formula  case  theory  remark  result
gaseous Rh(O2CH)⁻  quartet, anion of: (formato)rhodium  ωB97X-D3(BJ)  a ground state's spin is unsure  minimum center–ligand bond length r(Rh–O) 2.459 Å; longest center-to-ligand Rh–O distance 2.471 Å; angle between two Rh–O bonds 54 degrees
gaseous RhO(OH)2  name: dihydroxooxorhodium  ωB97X-D3(BJ)  -  minimum center–ligand bond length r(Rh–O) 1.645 Å; longest center-to-ligand Rh–O distance 1.846 Å; θ_min(O–Rh–O) 116 degrees; max. bond angle O-Rh-O 122 degrees